DFT-r2SCAN predicts that K2I3Cl (P-1) (remark: doubtful: the cell and its end members may not have kept one structure) has an energy of mixing from KCl2 and KI2 in the C2/m structure of 17.34 meV/atom.